DFT results

| Compound | Space group | Functional | Result |
|---|---|---|---|
| Nb4GeC2N | P-6m2 | r²SCAN | EFG tensor eigenvalue V$_{zz}$ for N -0.32 ×10²¹ V/m²; EFG asymmetry parameter η at the N site 0.00; size of the N NMR quadrupolar coupling C$_Q$ 0.159 MHz; highest ν$_{NQR}$(N) 0.119 MHz |
| Ca4 N8 Pu3 Ti1 | R-3m | r²SCAN | cell volume per atom 14.2 Å³ per atom |
| Br6 Ga1 In1 Zr1 | P-31c | r²SCAN+rVV10 | mean Bader basin volume V$_{Bader}$ of In 30.9 Å³; mean Bader basin volume V$_{Bader}$ of Ga 22.7 Å³; mean Bader basin volume V$_{Bader}$ of Zr 13.0 Å³; mean Bader basin volume V$_{Bader}$ of Br 39.1 Å³ |
| B2 Co2 Tb1 | I4/mmm | r²SCAN | EFG tensor eigenvalue V$_{zz}$ for Co 1.38 ×10²¹ V/m²; EFG asymmetry parameter η at the Co site 0.00; size of the Co NMR quadrupolar coupling C$_Q$ 14.0 MHz; highest ν$_{NQR}$(Co) 3.01 MHz; EFG tensor eigenvalue V$_{zz}$ for B 0.98 ×10²¹ V/m²; EFG asymmetry parameter η at the B site 0.00 |
| Co1 Fe4 | C2/m | r²SCAN | d ln μ/d ln V of the magnetic moment μ 0.48; bulk modulus B 190 GPa |
| Mg1 Ni3 Sc2 | P4/mmm | r²SCAN | electronic density of states at the Fermi level N(E$_F$) 0.58 per eV per atom |
| As2 Ba1 Fe1 Ir1 | I-4m2 | r²SCAN | ⟨μ$_{spin}$(Fe)⟩ including induced moments 2.9 μ_B |
| CsPtUO6 | Imma | r²SCAN | cell volume per atom 16.8 Å³ per atom |
| Au2 Bi1 Pd3 | P-3m1 | r²SCAN | unscreened free-carrier plasma energy ħω_p 5.33 eV; minimum unscreened ħω_p over polarizations 4.83 eV; −ε$_1$/ε$_2$ at 633 nm 0.03; absorptance averaged over the solar spectrum in the opaque limit 38 %; visible light transmittance of a 10 nm film 23 %; hyperbolic bandwidth 0.00 eV |
| Hf1 Ni1 O6 Te1 | P-31c | r²SCAN+U | average electron effective mass 0.52 m_e |
| Fe1 Ga1 Mn1 Ti1 | F-43m | r²SCAN | ε$_2$^inter(0.5 eV) 43; ε$_2$^inter(0.75 eV) 41; ε$_2$^inter(1 eV) 29; ε$_2$^inter(1.25 eV) 18; ε$_2$^inter(1.5 eV) 28; ε$_2$^inter(2 eV) 19 |
| Cu2CdSnSe3S | Cm | r²SCAN | dE_g/dP 27.8 meV/GPa; calculated dE_g/d ln V -1.74 eV; calculated volume deformation potential of the minimum direct band gap -1.74 eV; bulk modulus B 62.8 GPa |